optB86b-vdW gives SrAu2SnSe2S2 (C2) (remark: doubtful: it includes the strain energy of another functional's geometry) an alloy formation enthalpy from the I222 parent compounds SrAu2SnSe4 and SrAu2SnS4 of 2.052 meV atom⁻¹.